| compound | space group | system | method | remark | result |
|---|---|---|---|---|---|
| TaWVC3 | R3 | - | PET-OMAD-S (machine-learned potential) | without LO-TO splitting | highest optical phonon frequency at Γ 642 cm-1 |
| BeHg2Zn2Se5 | I-4m2 | +2.4% uniaxial strain parallel to [100] | PBEsol | without LO-TO splitting | highest optical phonon frequency at Γ 459 cm-1 |
| Ca3CdO4 | Cmmm | - | r²SCAN | - | direction-averaged optical dielectric constant 3.887; mean long-wavelength refractive index 1.972 |
| TaNb2Ru6Pt3 | C2/m | - | HSE03 | - | mean atomic volume 15 Å³/atom |
| B19 MoPt | - | - | MACE-MPA-0 (machine-learned potential) | without LO-TO splitting | highest optical phonon frequency at Γ 192 cm-1 |
| NiSn2 | I4/mcm | - | PBEsol | - | density of states N(E) averaged over approximately E_F ± 0.2 eV 0.473 states/eV per atom; ħω_p (directional average) 5.657 eV; in-plane Drude plasma frequency 5.710 eV; ħω_p,c 5.548 eV; ρ_0λ averaged over transport directions 11.81 10⁻¹⁶ Ω m²; ρ_0λ within the basal plane 11.95 10⁻¹⁶ Ω m² |
| Sr2ScAgO4 | P4/mmm | - | r²SCAN | - | E_f -2.7 eV/atom |
| magnesium metastannate (MgSnO3) | P2_1/m | fixed MgGeO3 cell | r2SCAN+D3(BJ) | without LO-TO splitting | highest optical phonon frequency at Γ 839 cm-1 |